Simulation summary

| compound | space group | system | functional | result |
|---|---|---|---|---|
| SrAlSiH | P3m1, No. 156 | - | AMSET (r2SCAN's bands fitted to HSE06's, with spin-orbit coupling) | Seebeck coefficient with 10¹⁹ electrons per cm³ at 300 K by AMSET -333 μV/K; conductivity with 10¹⁹ electrons per cm³ at 300 K by AMSET 307 S/cm; mobility of electrons at 300 K by AMSET along the second-best axis 293 cm²/(V s); rate at which polar phonons scatter electrons in the pure crystal at 300 K 21.8 per ps; share of polar phonons in the pure crystal's scattering of electrons at 300 K 84 % |
| NbS$_{2}$Cl$_{2}$ | C2/m, No. 12 | temperature: 300, bands: hse06, carriers: electrons, doping: 19 | AMSET (r2SCAN's bands fitted to HSE06's, with spin-orbit coupling) | Seebeck coefficient with 10¹⁹ electrons per cm³ at 300 K by AMSET -511 μV/K; peak power factor with electrons at 300 K by AMSET 20.8 μW/(cm K²); peak figure of merit with electrons at 300 K for an assumed lattice 0.48 |